Ru2GeSi (P21) by PET-MAD-S 1.6 (machine-learned potential) (remark: without LO-TO splitting) → highest optical phonon frequency at Γ 395 1/cm
rhombohedral V₃Cr₂Al₂ (R3̄m, #166) by MACE-MPA-0 (machine-learned potential) (remark: without LO-TO splitting) → highest optical phonon frequency at Γ 382 1/cm
tetragonal Cs₂PoCl₂Br₄ (I4/mmm, #139) by DFT (PBEsol) (remark: without LO-TO splitting) → highest optical phonon frequency at Γ 254 1/cm
tetragonal KCuFCl₂ (I4/mcm, #140) by SevenNet-l3i5 (machine-learned potential) (remark: without LO-TO splitting) → highest optical phonon frequency at Γ 368 1/cm
MgCd3Zn2S6 (P31m) by MACE-MPA-0+D3(BJ) (machine-learned potential) (remark: without LO-TO splitting) → highest optical phonon frequency at Γ 320 1/cm
rhombohedral V₇Fe₆ (R3̄m, #166) by PET-OMat-S (machine-learned potential) (remark: without LO-TO splitting) → highest optical phonon frequency at Γ 381 1/cm
orthorhombic Ti₆WIr₅ (Cmmm, #65) by PET-OMat-S (machine-learned potential) (remark: without LO-TO splitting) → highest optical phonon frequency at Γ 321 1/cm
trigonal Sc₃Ru₂Ir (P3̄m1, #164) by PET-OMat-S (machine-learned potential) (remark: without LO-TO splitting) → highest optical phonon frequency at Γ 260 1/cm
cubic MgFeRhPt (F4̄3m, #216) by DFT (PBEsol) (remark: without LO-TO splitting) → highest optical phonon frequency at Γ 329 1/cm
hexagonal MnCoGe (P6̄2m, #189) by MACE-MPA-0 (machine-learned potential) (remark: without LO-TO splitting) → highest optical phonon frequency at Γ 297 1/cm
Zn2VO4 (C2/m) by PET-OMat-S (machine-learned potential) (remark: without LO-TO splitting) → highest optical phonon frequency at Γ 711 1/cm
trigonal HfPt₂O₆ (P3̄1m, #162) by SevenNet-0 (machine-learned potential) (remark: without LO-TO splitting) → highest optical phonon frequency at Γ 639 1/cm
tetragonal La₅SnTe₄ (I4/m, #87) by DFT (PBEsol) (remark: without LO-TO splitting) → highest optical phonon frequency at Γ 153 1/cm
hexagonal Ti₄SiC₂Sb (P6̄m2, #187) by DFT (PBEsol) (remark: without LO-TO splitting) → highest optical phonon frequency at Γ 628 1/cm
tetragonal CdSn₃Se₄ (P4/mmm, #123) by DFT (PBEsol) (remark: without LO-TO splitting) → highest optical phonon frequency at Γ 147 1/cm
monoclinic Ta₄W₃ (Cm, #8) by EAM (force field) (remark: without LO-TO splitting) → highest optical phonon frequency at Γ 189 1/cm
tetragonal TaNb₈ (I4/mmm, #139) by DFT (PBEsol) (remark: without LO-TO splitting) → highest optical phonon frequency at Γ 192 1/cm
rhombohedral Ir₃RhCo₄ (R3m, #160) by PET-OMat-S (machine-learned potential) (remark: without LO-TO splitting) → highest optical phonon frequency at Γ 254 1/cm
triclinic La₈CuSn₂ (P1̄, #2) by DFT (PBEsol) (remark: without LO-TO splitting) → highest optical phonon frequency at Γ 138 1/cm
TiCuSn4 (P4/mcc) by DFT (PBEsol) (remark: without LO-TO splitting) → highest optical phonon frequency at Γ 280 1/cm
tetragonal GdZnSn₂ (P4/nmm, #129) by DFT (PBEsol) (remark: without LO-TO splitting) → highest optical phonon frequency at Γ 170 1/cm
tetragonal TiBi₂ (I4/mcm, #140) by MACE-MPA-0 (machine-learned potential) (remark: without LO-TO splitting) → highest optical phonon frequency at Γ 205 1/cm
Co2PdNi5 (R3m) by EAM (force field) (remark: without LO-TO splitting) → highest optical phonon frequency at Γ 311 1/cm
tetragonal TaW₆ (I4/mmm, #139) by EAM (force field) (remark: without LO-TO splitting) → highest optical phonon frequency at Γ 194 1/cm